DFT results

r2SCAN meta-GGA predicts that LuZr2Pt3Sn2Bi (space group #44) has a theoretical band gap of 0.93 eV.
r2SCAN meta-GGA predicts that a Cu2GaS3(010) slab (space group #43) (remark: on the CuGaS2 side of (010), nearest to Ga and S) has a DFT-r2SCAN reaction barrier for H2O dissociation from the adsorbed molecular precursor of 0.82 eV, a r2SCAN saddle-point energy for H2O dissociation of -0.14 eV and a dissociative chemisorption energy of H2O with fragments on neighbouring sites at the r²SCAN level of -0.45 eV.
r2SCAN meta-GGA gives the (11-20) surface of LuAlO3 (space group P63cm) an IP of 5.92 eV.
r2SCAN+U predicts that Mn2TiO6 (space group #136) has a bulk modulus B0 of 241 GPa.
r2SCAN meta-GGA gives Li2LaSiN3 (space group C2/m) a magnetization M of 0.00 μB/atom.
r2SCAN meta-GGA predicts that a Ca2BeSb2(101) slab (space group #122) has an E_surf of 0.71 J/m².
r2SCAN+rVV10 predicts that Tm16SbTe26 (space group #5) has a theoretical density of 7.12 g/cm³, a signed distance to the hull of all other phases (positive above) of 19 meV atom⁻¹ and a density of states at the Fermi energy of 0.19 per eV per atom.
r2SCAN meta-GGA gives La3CO2 (space group #164) an E_surf for the lowest-energy termination of the most easily formed face of 0.39 J/m² and a Φ (lowest-energy face, lowest-energy termination) of 3.35 eV.
r2SCAN meta-GGA predicts that Hf7SnO16 (space group #1) has a bulk modulus B0 of 218 GPa.
r2SCAN meta-GGA predicts that Co3PtC (space group Pm-3m) has a theoretical band gap of 0.00 eV.
r2SCAN meta-GGA gives Li7Pt2Ag9Sn6 (space group #25) a bulk modulus B0 of 76 GPa.
r2SCAN meta-GGA gives CdSb2O4 (space group P42/mbc) a V/N of 17.9 A^3/atom.